Relaxed structures from a DFT study of Hf(HN(CH3)2)(N(CH3)2)3N adsorbed on Hf/N-terminated HfN(100)

They can include metastable forms and reference structures, such as a clean host or a free molecule. Learned potentials proposed many of the starting structures, and made any amorphous part.

A slab (C8H25Hf61N65), relaxed in rev-vdW-DF2 with the first 60 atoms held:
159
Lattice="13.205 0 0 -6.2141 11.6514 0 0 0 27.5" pbc="T T F"
N 0.01 0 6
Hf 8.166 0.388 6
N 3.117 0.777 6
Hf 11.273 1.165 6
N 6.224 1.554 6
Hf 1.175 1.942 6
N 9.331 2.33 6
Hf 4.282 2.719 6
N -0.767 3.107 6
Hf 7.389 3.495 6
N 2.34 3.884 6
Hf 10.496 4.272 6
N 5.447 4.661 6
Hf 0.398 5.049 6
N 8.554 5.437 6
Hf 3.505 5.826 6
N -1.544 6.214 6
Hf 6.613 6.603 6
N 1.563 6.991 6
Hf -3.485 7.379 6
N 4.671 7.768 6
Hf -0.378 8.156 6
N 7.778 8.544 6
Hf 2.729 8.933 6
N -2.32 9.321 6
Hf 5.836 9.71 6
N 0.787 10.098 6
Hf -4.262 10.486 6
N 3.894 10.875 6
Hf -1.155 11.263 6
Hf 0.01 0 8.265
N 8.166 0.388 8.265
Hf 3.117 0.777 8.265
N 11.273 1.165 8.265
Hf 6.224 1.554 8.265
N 1.175 1.942 8.265
Hf 9.331 2.33 8.265
N 4.282 2.719 8.265
Hf -0.767 3.107 8.265
N 7.389 3.495 8.265
Hf 2.34 3.884 8.265
N 10.496 4.272 8.265
Hf 5.447 4.661 8.265
N 0.398 5.049 8.265
Hf 8.554 5.437 8.265
N 3.505 5.826 8.265
Hf -1.544 6.214 8.265
N 6.613 6.603 8.265
Hf 1.563 6.991 8.265
N -3.485 7.379 8.265
Hf 4.671 7.768 8.265
N -0.378 8.156 8.265
Hf 7.778 8.544 8.265
N 2.729 8.933 8.265
Hf -2.32 9.321 8.265
N 5.836 9.71 8.265
Hf 0.787 10.098 8.265
N -4.262 10.486 8.265
Hf 3.894 10.875 8.265
N -1.155 11.263 8.265
Hf 8.169 0.388 10.522
Hf 11.287 1.187 10.53
Hf 1.174 1.981 10.526
Hf 4.263 2.729 10.514
Hf 7.394 3.493 10.526
Hf 10.526 4.28 10.542
Hf 3.472 5.807 10.524
Hf 6.611 6.603 10.526
Hf -3.47 7.37 10.522
Hf -0.372 8.127 10.533
Hf 2.718 8.909 10.533
Hf 5.836 9.709 10.523
Hf -4.263 10.485 10.527
Hf -1.151 11.259 10.529
N 0.015 0.013 10.571
N 3.113 0.783 10.569
N 6.219 1.556 10.568
N 9.341 2.335 10.559
N -0.76 3.111 10.568
N 2.333 3.888 10.601
N 5.44 4.66 10.57
Hf 0.397 5.049 10.631
N 8.562 5.436 10.562
N -1.54 6.213 10.583
N 1.564 6.983 10.566
N 4.661 7.756 10.57
N 7.782 8.541 10.557
N -2.315 9.315 10.551
N 0.788 10.087 10.561
N 3.896 10.874 10.569
Hf 3.128 0.749 12.705
Hf 6.235 1.546 12.712
Hf 9.316 2.325 12.704
Hf 5.475 4.663 12.705
Hf 8.534 5.429 12.709
Hf 4.691 7.774 12.715
Hf 7.776 8.544 12.705
Hf -2.325 9.34 12.699
Hf 0.787 10.114 12.704
Hf 3.895 10.873 12.706
Hf -6.199 11.627 12.714
N 11.268 1.144 12.822
N 1.188 1.913 12.764
N 4.309 2.702 12.807
N 10.48 4.268 12.837
N 3.537 5.828 12.762
N -3.517 7.394 12.805
N -0.372 8.172 12.806
N 2.744 8.946 12.83
N 8.173 0.385 12.861
Hf -0.791 3.065 12.858
N 7.388 3.488 12.866
N 0.367 5.069 12.932
Hf -1.617 6.263 12.867
N 6.609 6.602 12.863
Hf 1.589 7.028 12.851
N 5.833 9.71 12.858
N -4.264 10.486 12.866
N -1.147 11.265 12.87
Hf 2.405 3.846 13.058
N 2.099 4.037 15.006
H -1.345 8.598 15.005
Hf 0.471 5.024 15.142
N -1.762 6.506 15.137
N -0.712 2.895 15.183
H 10.349 3.049 15.201
N 1.738 6.973 15.213
H -0.154 0.828 15.325
H 3.781 7.608 15.336
H 1.214 2.021 15.402
H 3.506 5.811 15.388
H 9.351 6.13 15.389
H -3.056 8.181 15.353
H 0.333 8.56 15.391
H 10.413 4.703 15.511
C -1.996 7.892 15.546
H 2.042 9.066 15.477
H 10.99 1.445 15.601
C 0.176 1.837 15.693
C 11.172 2.532 15.72
C -2.855 5.761 15.748
C 3.113 6.783 15.699
C 1.319 8.271 15.759
H -1.824 8.067 16.63
H 0.12 1.76 16.802
H 11.069 2.753 16.807
H 3.156 6.847 16.808
H -2.892 5.873 16.855
H 1.281 8.266 16.869
N 0.259 4.811 17.54
H 1.765 3.323 17.589
H -0.493 4.112 17.598
H -1.08 6.42 17.856
H 2.292 4.938 18.076
C 1.471 4.214 18.151
H 0.625 6.759 18.244
C -0.169 6.003 18.299
H 1.3 3.97 19.215
H -0.352 5.766 19.362

A slab (C8H25Hf61N65), relaxed in rev-vdW-DF2 with the first 60 atoms held:
159
Lattice="13.205 0 0 -6.2141 11.6514 0 0 0 27.5" pbc="T T F"
N 0.01 0 6
Hf 8.166 0.388 6
N 3.117 0.777 6
Hf 11.273 1.165 6
N 6.224 1.554 6
Hf 1.175 1.942 6
N 9.331 2.33 6
Hf 4.282 2.719 6
N -0.767 3.107 6
Hf 7.389 3.495 6
N 2.34 3.884 6
Hf 10.496 4.272 6
N 5.447 4.661 6
Hf 0.398 5.049 6
N 8.554 5.437 6
Hf 3.505 5.826 6
N -1.544 6.214 6
Hf 6.613 6.603 6
N 1.563 6.991 6
Hf -3.485 7.379 6
N 4.671 7.768 6
Hf -0.378 8.156 6
N 7.778 8.544 6
Hf 2.729 8.933 6
N -2.32 9.321 6
Hf 5.836 9.71 6
N 0.787 10.098 6
Hf -4.262 10.486 6
N 3.894 10.875 6
Hf -1.155 11.263 6
Hf 0.01 0 8.265
N 8.166 0.388 8.265
Hf 3.117 0.777 8.265
N 11.273 1.165 8.265
Hf 6.224 1.554 8.265
N 1.175 1.942 8.265
Hf 9.331 2.33 8.265
N 4.282 2.719 8.265
Hf -0.767 3.107 8.265
N 7.389 3.495 8.265
Hf 2.34 3.884 8.265
N 10.496 4.272 8.265
Hf 5.447 4.661 8.265
N 0.398 5.049 8.265
Hf 8.554 5.437 8.265
N 3.505 5.826 8.265
Hf -1.544 6.214 8.265
N 6.613 6.603 8.265
Hf 1.563 6.991 8.265
N -3.485 7.379 8.265
Hf 4.671 7.768 8.265
N -0.378 8.156 8.265
Hf 7.778 8.544 8.265
N 2.729 8.933 8.265
Hf -2.32 9.321 8.265
N 5.836 9.71 8.265
Hf 0.787 10.098 8.265
N -4.262 10.486 8.265
Hf 3.894 10.875 8.265
N -1.155 11.263 8.265
Hf 8.167 0.391 10.527
Hf 11.302 1.151 10.527
Hf 1.159 1.908 10.524
Hf 4.279 2.714 10.525
Hf 7.391 3.496 10.527
Hf 10.496 4.274 10.531
Hf 0.397 5.054 10.529
Hf 3.503 5.831 10.529
Hf 6.621 6.621 10.519
Hf -3.489 7.408 10.541
Hf -0.394 8.168 10.532
Hf 2.728 8.934 10.531
Hf 5.871 9.734 10.528
Hf -1.17 11.247 10.534
N 3.109 0.765 10.565
N 6.218 1.549 10.562
N 9.343 2.325 10.572
N -0.764 3.103 10.574
N 2.333 3.873 10.562
N 5.449 4.668 10.563
N 8.556 5.448 10.558
N -1.549 6.222 10.561
N 1.556 6.998 10.56
N 4.681 7.783 10.57
N 7.774 8.545 10.561
N -2.329 9.326 10.593
N 0.784 10.098 10.561
Hf -4.279 10.476 10.572
N 3.904 10.876 10.575
N -6.197 11.647 10.594
Hf 3.14 0.812 12.71
Hf 6.239 1.559 12.708
Hf 9.325 2.339 12.716
Hf -0.772 3.125 12.716
Hf 2.342 3.91 12.7
Hf 5.444 4.655 12.705
Hf 8.557 5.42 12.704
Hf -1.54 6.208 12.708
Hf 1.564 6.994 12.71
Hf 4.648 7.757 12.715
Hf 0.796 10.108 12.713
Hf 3.884 10.879 12.712
N 11.272 1.171 12.824
N 1.176 1.958 12.791
N 4.277 2.725 12.844
N 6.594 6.58 12.787
N -3.486 7.371 12.834
N -0.374 8.159 12.839
Hf 7.753 8.504 12.826
N 5.822 9.718 12.771
N -1.147 11.277 12.816
N 8.171 0.397 12.863
N 7.388 3.499 12.863
N 10.498 4.27 12.869
N 0.401 5.052 12.862
N 3.506 5.828 12.864
N 2.734 8.94 12.864
Hf -2.304 9.324 12.892
N -4.249 10.47 12.896
Hf 0.022 0.01 13.18
H 2.156 1.891 15.046
N 7.5 8.324 15.111
N -5.906 11.47 15.117
H 5.46 7.681 15.185
N -2.254 9.404 15.197
H 8.944 6.764 15.254
H -2.542 7.294 15.348
H 5.727 9.478 15.322
H 3.923 1.716 15.406
H 7.241 6.228 15.36
H -0.218 10.041 15.399
H -1.42 11.355 15.412
H -0.848 7.829 15.493
C 7.953 7.031 15.646
C 6.122 8.493 15.595
Hf -4.541 10.198 15.619
C -1.897 8.085 15.75
C -1.247 10.323 15.739
C 2.916 1.828 15.843
H 2.913 2.786 16.401
N 2.591 0.675 16.687
H 6.072 8.387 16.696
H 8.007 7.035 16.751
H -1.218 10.288 16.846
H 1.594 0.761 16.922
H -1.966 8.057 16.856
N -4.999 9.91 17.63
H 4.444 0.644 17.697
H 6.638 11.314 17.662
C 3.372 0.682 17.933
H -3.585 8.377 17.995
C 7.175 10.643 18.346
H 3.187 1.598 18.524
C -4.359 8.96 18.515
H -3.107 11.454 18.533
H 6.432 9.957 18.807
H 8.119 8.238 18.948
H -5.606 11.243 19.184
H -3.869 9.457 19.383
